Al dangling bond (backed by three N) with added OH near the interface of Si3N4 on the polar faces of Al0.25Ga0.75N, 0.7 Å inside Al0.25Ga0.75N from interface 1, where its (0001) metal face meets Si3N4
functional: HISS
remark: one site in one model; the site was built around H, so may be tight; a lower structure may be missing; its depth differs with its charge; not checked against measurements
ΔE_pass vs. O2 and H2 molecules, Fermi level at the Al0.25Ga0.75N midgap (exothermic < 0): -3.97 eV
passivation energy E_pass (H2O in, 1/2 H2 out, negative = exothermic) at midgap Fermi level of Al0.25Ga0.75N: -1.21 eV

As dangling bond (backed by three Ga) with added OH near the interface of HfO2 on GaAs(110), 1.1 Å into GaAs from interface 2, bottom GaAs (110) face / HfO2
functional: DFT (r2SCAN)
remark: one site in one model; the site was built around H, so may be tight; a lower structure may be missing; the passivant doesn't stay bonded at the defect; the defect moves or rebonds away from this site; its depth differs with its charge; not checked against measurements
ΔE_pass vs. O2 and H2 molecules, Fermi level at the GaAs midgap (exothermic < 0): -3.69 eV
passivation energy E_pass (H2O in, 1/2 H2 out, negative = exothermic) at midgap Fermi level of GaAs: -1.20 eV

•Si(Si)_3 with added OH near the interface between Al2O3 and Si(001), in the silicon layer, 0.6 Å away from interface 2 with Al2O3, bottom (001) face
functional: hybrid DFT (HSE06)
remark: one site in one model; the site was built around H, so may be tight; a lower structure may be missing; its depth differs with its charge; not checked against measurements
ΔE of passivation with O2 and H2 molecular references at EF = E_midgap(Si), negative = exothermic: -4.43 eV
passivation energy with H2O, releasing 1/2 H2 (negative if exothermic, Fermi level at Si midgap): -1.82 eV

a Ge dangling bond (backed by three O) with added OH near the interface of GeO2 on Ge(001), 3.6 Å into the amorphous GeO2 from interface 2
functional: HISS
remark: one site in one model; a nearby site is lower; a lower state of another sort isn't counted; the site was built around H, so may be tight; a lower structure may be missing; not checked against measurements
ΔE of passivation with O2 and H2 molecular references at EF = E_midgap(Ge), negative = exothermic: -4.24 eV
passivation energy with H2O, releasing 1/2 H2 (negative if exothermic, Fermi level at Ge midgap): -1.48 eV

an N dangling bond (backed by three Ga) with added OH near the interface of Al2O3 on GaN(0001), 1.3 Å into the GaN from interface 2, the N face, (000-1), of GaN against Al2O3
functional: HISS
remark: one site in one model; the site was built around H, so may be tight; a lower structure may be missing; its depth differs with its charge; not checked against measurements
ΔE_pass vs. O2 and H2 molecules, Fermi level at the GaN midgap (exothermic < 0): -1.61 eV
passivation energy E_pass (H2O in, 1/2 H2 out, negative = exothermic) at midgap Fermi level of GaN: 1.15 eV